The (001) surface of MgHf2O5 [Cmcm] (5.2 Å film) was studied in r2SCAN, where its surface energy equals 1.99 J/m2.